According to hybrid DFT (HSE06), the (C(Si)–Ge(Si)) defect complex in β-Si3N4 (total magnetic moment 0 μB for q = 0 and 1 μB for q = -1, metastable configuration at q = 0) has a configuration-coordinate difference ΔQ between the q = 0 and q = -1 equilibrium geometries of 3.42 amu^½ Å and a maximum ionic displacement between the 0 and -1 charge states of 0.51 angstrom.
At the DFT (r2SCAN) level, the P(Al) defect in wurtzite AlN (total magnetic moment 1 μB for q = +1 and 0 μB for q = 0, metastable configuration at q = 0) (remark: one charge is never the lowest (negative U)) shows a configuration-coordinate difference ΔQ between the q = +1 and q = 0 equilibrium geometries of 4.13 amu^½ Å and a maximum ionic displacement between the +1 and 0 charge states of 0.60 angstrom.
According to hybrid DFT (HSE06), the (N(C)–V(C)) defect complex in 4H-SiC [P63mc, No. 186] (hk configuration on C sites, total magnetic moment 1 μ_B for q = 0 and 0 μ_B for q = -1) has a configuration-coordinate difference ΔQ between the q = 0 and q = -1 equilibrium geometries of 1.21 amu^½ Å and a maximum ionic displacement between the 0 and -1 charge states of 0.17 angstrom.